formula & space group & case & method & remark & E_form [eV] \\
\hline
Pb₇S₅Se₂ & P1̄ & V_Se⁰ center, 28-atom cell, from the pure elements & r2SCAN & doubtful & 2.39 \\